With r2SCAN-D4//ωB97X-D3(BJ), we obtain for the gas-phase abstraction Cu(hfac)(vtms) + H → Cu(Si(CH2)(CH3)2(CHCH2))(hfac) + H2 (hfac: hexafluoroacetylacetonate, vtms: vinyltrimethylsilane, SiC5H12) (remark: the same calculation in ωB97M-V missed its lab check on activation energies) an enthalpy of activation at 298 K (doublet pathway, from separated reactants) of 7.6 kJ mol⁻¹.

Calculations on a technetium-for-tin substitution (TcSn) in rutile SnO$_2$ (P4$_2$/mnm) (charge +1, spin 1, about C2h symmetry, nucleus: Sn with 6 O at 2.05 to 2.13 Å, 3.74 Å from the atom with the most spin, mean of 2 alike) with HSE06 (remark: the isotropic part lacks core polarization) yield a principal ¹¹⁹Sn hyperfine coupling constant of smallest magnitude of -39.4 MHz, a principal ¹¹⁹Sn hyperfine coupling constant of intermediate magnitude of -39.7 MHz and a tin-119 hyperfine tensor eigenvalue with the largest absolute value of -47.2 MHz.

With transition-state theory with Eckart tunneling on PW6B95-D3(BJ)//ωB97X-D3(BJ), we obtain for the gas-phase protolysis SiH(N(CH3)2)3 + HCl → SiHCl(N(CH3)2)2 + HN(CH3)2 (remark: the same calculation in ωB97M-V missed its lab check on rates; overstated, as the saddle lies below the reactants) a base-10 logarithm of the limiting high-pressure rate constant k$_∞$ in cm³ molecule⁻¹ s⁻¹ at 100 °C of -14.8, a base-10 logarithm of the limiting high-pressure rate constant k$_∞$ in cm³ molecule⁻¹ s⁻¹ at 200 °C of -14.6, a base-10 logarithm of the limiting high-pressure rate constant k$_∞$ in cm³ molecule⁻¹ s⁻¹ at 300 °C of -14.5 and a base-10 logarithm of the limiting high-pressure rate constant k$_∞$ in cm³ molecule⁻¹ s⁻¹ at 400 °C of -14.4.

With LAK on r2SCAN geometries, we obtain for an O atom (neighbours Ga at 1.87 Å (which has 5 O), Ga at 1.87 Å (3 O), Ga at 1.88 Å (4 O); 2.77 Å from the defect) at an O vacancy holding one H (charge 0; as H on metal; the missing O was bonded to 2 In and 2 Ga; nearest metals Ga at 1.8 Å, In at 2.0 Å, In at 2.3 Å, Ga at 2.5 Å and Ga at 3.7 Å) in non-crystalline In-Ga oxide of metal composition In:Ga = 1:2 (remark: a learned potential made the glass; it may ionize in a larger cell; this form is never the stable one in HSE06) a N$_s$↑ − N$_s$↓ in the atom's PAW sphere of 0.009 electrons and a p-orbital spin population in the atom's PAW sphere of 0.048 electrons.

With ωB97M-V//ωB97X-D3(BJ), we obtain for the gas-phase ion-pair formation e⁻ + TeH(hmds) → TeH⁻ + hmds⁺ (rearranged) + e⁻ (hmds: bis(trimethylsilyl)amido) (remark: not checked against measurements) a thermochemical reaction threshold ΔE(0 K) of 5.87 eV.

Calculations on the band of the Si-O stretch of O bonded to Hf and Si (mixed with the C-C stretch of CH3 bonded to C; the higher in wavenumber of 2 such; 2 modes per cell) at the reacting site after the step O-H* + (O)2Hf(NEtMe)2* → (O)3Hf(NEtMe)* + HNEtMe (earlier: Hf(NEtMe)4 binds at O-H and loses NEtMe as HNEtMe, then the grafted group loses NEtMe as HNEtMe to another O-H) on a-SiO$_2$ with 4.1 surface OH sites per nm² (1.5 nm² cell) with r2SCAN+rVV10 (remark: one small patch, and a learned potential made the glass; the product may have lower forms) yield an average length of the bonds undergoing the stretching vibration of 1.598 angstrom, a longitudinal interatomic force constant (Cartesian IFC) of the bond of 29.4 eV/Å² and a contrib. of named motion to band of 33 %.

Calculations on the band of the N-H stretch of weakly hydrogen-bonded NH bonded to two Si (one mode per cell) at the reacting site after the step N-HfCl3* + N2H4 → N-HfCl2(NHNH2)* + HCl (earlier: HfCl4 binds at N-H and loses Cl as HCl) on β-Si$_3$N$_4$(0001) surface terminated with 6.0 NH$_2$ and 6.0 NH per nm² (1.5 nm² cell) with rev-vdW-DF2 (remark: the product may have lower forms) yield an average length of the bonds undergoing the stretching vibration of 1.029 angstrom.

Calculations on one impact of a neutral 25 eV Kr atom on Si(100)-(2×1), with one Br on each dimer atom (incident along the normal, on a line that passes 0.93 Å from Br 2.1 Å above the top and 0.70 Å from Si at the top, slab at 0 K, depths below the host's highest atom, negative above it) with r2SCAN molecular dynamics (remark: one trajectory, not a mean) yield a depth of the projectile at t = 1.3 fs of -6.00 angstrom, a depth of the projectile at t = 9.8 fs of -5.35 angstrom, a depth of the projectile at t = 18.4 fs of -4.70 angstrom, a depth of the projectile at t = 27.3 fs of -4.06 angstrom, a depth of the projectile at t = 37.7 fs of -3.44 angstrom and a depth of the projectile at t = 53.6 fs of -2.95 angstrom.